HSE06-D3(BJ)//r²SCAN+rVV10 gives the reaction NH2N(CH3)2(g) → NH2* + N(CH3)2* (dissociative adsorption; NH2 goes to the N rest atom and N(CH3)2 to the Al adatom) at an adatom and the nearest rest atom (bare Al and bare N) on clean Al-adatom AlN(000-1)-(2×2) surface (in-plane supercell area 1.00 nm²) (remark: r2SCAN+rVV10 missed its lab check on barriers) an E_a from the adsorbed state of 1.84 eV and a saddle-point energy relative to the separated reactants of -0.71 eV.

r²SCAN ΔSCF on r²SCAN+rVV10 geometries predicts that a Sb atom (in C2H6NSb; bonded to N, and to 2 O of the surface) of the adsorbed product of the step O-H* + O-Sb(NMe2)2* → (O)2Sb(NMe2)* + HNMe2 (earlier: Sb(NMe2)3 binds at O-H and loses NMe2 as HNMe2) on amorphous SiO2 surface with OH at an areal density of 4.1 nm⁻² (adsorbed at a surface density of 0.69 × 10¹⁴ per cm²) (remark: its lab check passed, but had no case like this; one small patch, and a learned potential made the glass; the surface is metastable, as it has a lower form; its calibration, in a metal, may not carry over; the product may have lower forms; less sure, as electrons probably drifted into a level that the hole pulls down) has a Sb 3d5/2 BE (vs. E_vac of the adsorbate-free surface, one-point calibration to experiment) of 535.96 eV.